{"compound": "bare monoclinic ZrO2(001)", "system": "etch step CF3I(g) → CF3 (on 1 O and 1 Zr) + I (on 2 Zr), with the surface's O-Zr formed (CF3I breaking its C-I bond), 1.07 nm² cell", "method": "r2SCAN+rVV10", "remark": "the surface is metastable, as it has a lower form", "transition-state Bader charge of the reacting Zr atom [e]": 2.61, "transition-state Bader charge of the reacting O atom [e]": -1.14, "transition-state Bader charge of the reacting C atom [e]": 1.94, "transition-state Bader charge of the reacting I atom [e]": -0.19}
{"compound": "bare Rh(111) surface", "system": "Cl atom (bonded to W) of intact adsorbed WOCl4, coverage = 1.01/nm2", "method": "r2SCAN on r2SCAN+rVV10 geometries", "remark": "partly dissociated, with a bond stretched by over 18%; at best metastable, as a reacted form is lower", "Bader charge on Cl in the ground state [e]": -0.51}
{"compound": "amorphous phase of In-Ga-Zn-O with 5:1:6 cation stoichiometry", "system": "O atom (bonded to 4 Zn; 2.39 Å from the defect) at an O vacancy with one H 3.3 Å away (charge -1; as H on metal; the missing O was bonded to 2 In and 2 Zn; the metals nearest to the vacant site are In at 1.6 Å, Zn at 1.8 Å, Zn at 2.0 Å, Zn at 2.3 Å and Zn at 3.6 Å)", "method": "r2SCAN", "remark": "such values missed their lab check; a learned potential made the glass; it may ionize in a larger cell; metals trap two of the electrons, and in HSE06 such forms are almost never as stable as charge +1", "¹⁷O quadrupole coupling C_Q (eQV_zz/h) [MHz]": 1.49, "asymmetry parameter of the nuclear quadrupole interaction": 0.50}
{"compound": "fluorine-terminated m-HfO2(-111) with a F surface density of 18.3 nm⁻²", "system": "reaction Hf* + 4 F* + 2 NH3(g) → Hf vacancy + HfF2(NH2)2(g) + 2 HF(g) at a top Hf atom (originally bonded to 6 F; already out on the surface, 6.3 Å from its lattice site), with surface reconstruction, 1.31 nm² surface cell", "method": "RPBE//r2SCAN+rVV10", "remark": "r2SCAN+rVV10 missed its lab check on which materials etch; the surface has many rebuilt forms, and lower ones may exist; the surface is metastable, as it has a lower form", "overall reaction energy, normalised to the number of atoms removed [eV]": 3.31}
{"compound": "hexagonal lanthanum oxide", "system": "complex of a substitutional fluorine impurity at the oxygen site and a substitutional nitrogen impurity at the oxygen site, charge -1, spin 1/2, on the O site with 6 La at a mean 2.73 Å and the O site with 4 La at a mean 2.39 Å, about Cs symmetry, nucleus: La with 6 O at 2.37 to 2.97 Å and 1 N at 2.40 Å, 3.82 Å from the atom with the most spin", "method": "r2SCAN on HSE06 geometries", "remark": "hardly checked against measurements for such a metal; this charge is never the stable one; the defect's images may have set the spin's place; the orbital term is left out, and may be large; the isotropic part lacks core polarization", "A_iso(¹³⁹La) [MHz]": 0.41, "anisotropic ¹³⁹La hyperfine coupling constant b (A∥ = a + 2b) [MHz]": 5.28}
{"compound": "cubic C (carbon)", "space_group": "Fd-3m", "system": "complex of substitutional aluminum and substitutional magnesium, charge 0, spin 1/2, about Cs symmetry, nucleus: Al with 6 C at 1.88 to 2.26 Å and 1 Mg at 2.16 Å, part of the defect, 1.93 Å from the atom with the most spin", "method": "r2SCAN on HSE06 geometries", "remark": "the isotropic part lacks core polarization", "isotropic hyperfine parameter a for ²⁷Al [MHz]": -51.8, "axial part b of the aluminum-27 hyperfine interaction (A∥ = A_iso + 2b) [MHz]": 6.95}
{"compound": "amorphous ternary oxide containing gallium and zinc in a mole ratio of 5 to 1", "system": "O atom (bonded to 3 Ga at 1.85 to 2.02 Å), quenched sample no. 8, free of defects", "method": "r2SCAN with semicore states", "remark": "such values missed their lab check; a learned potential made the glass", "¹⁷O quadrupole coupling C_Q (eQV_zz/h) [MHz]": 4.62}
{"compound": "reduced-density amorphous InGaZnO4 (ρ = 5.24 g cm⁻³)", "system": "metal with a share of the trapped electrons at an O vacancy holding one H (charge -1; with two electrons trapped on metals)", "method": "LAK ΔSCF on r2SCAN geometries", "remark": "not checked against measurements; a learned potential made the glass; without the cell's charged background, about 0.2 eV higher per unit of positive charge; some sites may ionize in a larger cell; most sites are probably less stable than at charge +1", "average Ga 2p binding energy shift for 11 sites occupied by Ga, with respect to the Ga average in the defect-free film [eV]": -0.57, "minimum Ga 2p core-level shift (CLS) across 11 Ga sites, referenced to the mean Ga binding energy in the defect-free film [eV]": -0.94, "Ga 2p core-level shift (CLS) from the mean Ga 2p BE of the defect-free film, maximum across the 11 sites that are Ga [eV]": -0.04, "average Zn 2p binding energy shift for 11 sites occupied by Zn, with respect to the Zn average in the defect-free film [eV]": -0.02, "minimum Zn 2p core-level shift (CLS) across 11 Zn sites, referenced to the mean Zn binding energy in the defect-free film [eV]": -0.60, "Zn 2p core-level shift (CLS) from the mean Zn 2p BE of the defect-free film, maximum across the 11 sites that are Zn [eV]": 0.62}
{"compound": "hexagonal TiB2 (titanium diboride)", "space_group": "P6/mmm", "system": "tantalum hopping between interstitial positions", "method": "optB86b-vdW on r2SCAN geometries", "remark": "not checked against measurements; may not be converged with the cell's size", "formation energy of the highest transition state for Ta migration, referenced to bulk Ta [eV]": 14.81}
{"compound": "surface-bound Ti(CH3)Cl3 on aluminum-terminated Al3Ti(110)", "method": "optB88-vdW//rev-vdW-DF2", "remark": "the same calculation in rev-vdW-DF2 missed its lab check on binding energies", "harmonic ΔG_ads at 200 °C, 10 Pa [eV]": -0.77, "harmonic ΔG_ads at 300 °C, 10 Pa [eV]": -0.48, "harmonic ΔG_ads at 400 °C, 10 Pa [eV]": -0.19}
{"compound": "monoclinic HfO2", "space_group": "P21/c", "system": "B on Hf's site, charge +3, B relaxed off the site, like an interstitial beside a vacancy, no free-carrier scattering, 1e20 defects/cm³, averaged over directions", "method": "r2SCAN + T-matrix and Boltzmann transport", "remark": "this method missed its lab check on dopants that give free carriers; the defect's scattering is probably a little low; the host's anharmonic force constants fit less well than usual", "reduction in lattice thermal conductivity at 300 K [%]": 31, "excess thermal resistivity at 300 K [m K/kW]": 34}
{"compound": "Zn substituting for Ir at the Σ3 (112)[1-10] symmetric tilt grain boundary in IrAl with the CsCl structure", "system": "energetically preferred site, 0.88 nm² of boundary area per solute atom", "method": "r2SCAN", "r_min(Zn–Ir) measured from the solute [angstrom]": 2.57, "r_min(Zn–Al) measured from the solute [angstrom]": 2.61, "Zn solute charge from Bader analysis [e]": -0.11, "Voronoi cell volume of the Zn solute [Å3]": 14.2}